Compound & Case & Method & Remark & lg(k_rev/s⁻¹) at 300 °C, site-normalised, unit coverages \\
\hline
the reaction N2H4* → 2 NH2* on Mo(110) precovered with 2.3 acac per nm² & 1.75 nm² cell, acac: acetylacetonate & harmonic transition-state theory on RPBE//rev-vdW-DF2 & the layer rearranges into a lower form than its reference; the layer has a lower arrangement that the search missed & -11.2 \\